gaseous RhF4, name: rhodium tetrafluoride by binary-encounter-Bethe (BEB) theory on Hartree-Fock orbitals with an ωB97M-V threshold (remark: not checked against measurements; Hartree-Fock's electronic state may differ from DFT's) => total ionization cross section at an incident electron energy of 15 eV 0.0362 Å², total ionization cross section at an incident electron energy of 20 eV 0.468 Å², total ionization cross section at an incident electron energy of 30 eV 2.57 Å², total ionization cross section at an incident electron energy of 50 eV 5.15 Å², total ionization cross section at an incident electron energy of 70 eV 6.35 Å², total ionization cross section at an incident electron energy of 100 eV 7.04 Å²
initially bare Ru(0001), after adsorbing 15.9 S per nm², 0.76 nm² cell by rev-vdW-DF2//r2SCAN+rVV10 (remark: a rebuilt layer, which a real surface needn't reach; r2SCAN+rVV10 missed its lab check on level shifts) => electron work function 5.11 eV, change in surface work function compared with the surface before modification -0.12 eV
As dangling-bond defect (Ga2In back-bonded) in the near-interface region of the Al2O3/In0.5Ga0.5As(110) stack, 1.0 Å into the In0.5Ga0.5As from interface 2, lower (110) face of In0.5Ga0.5As against Al2O3 by TASK (remark: one site in one model; one charge is only metastable; the same calculation in HSE06 failed its lab check on Si and SiC) => 0/-1 trap level above the In0.5Ga0.5As valence band edge -0.20 eV
hydroxylated m-HfO2(-111) with singly coordinated and bridging OH at 2.3 and 2.3 per nm² respectively, after HF adsorption of 3.1 per nm², 1.31 nm² supercell by HSE06//r2SCAN+rVV10 => vacuum-referenced VBM of the slab's upper half -7.79 eV, vacuum-referenced CBM projected on the upper half of the slab -1.73 eV